Calculated properties

With DD-r²SCAN + one-dimensional multiphonon theory with HSE06 coupling, we obtain for F on O's site next to interstitial H in monoclinic HfO2 (space group P21/c) (on the O site with 3 Hf neighbours at a mean 2.08 Å, net spin 1 μB at charge +1 and 0 μB at charge 0, in a metastable form at charge 0) (remark: one charge is never the lowest (negative U); a lower electronic state was found; near or past the s-wave limit, so it only shows fast capture; such values missed their lab check badly, and real capture can be far faster) a direct MPE electron capture cross section at 300 K (initial charge +1) of 1.3e-12 cm².